First-principles data

Q: What does linear response in PBEsol, with spin-orbit coupling give for Li2AgPb in F-43m?
A: The EPC constant λ calculated with SOC is 0.48.

Q: What does linear response in PBEsol, with spin-orbit coupling give for C15 LaPt2?
A: The EPC constant λ calculated with SOC is 0.22.

Task: estimate the linear response in PBEsol, with spin-orbit coupling result for Ra2Mg in I4/mmm.
Answer: EPC constant λ calculated with SOC 0.35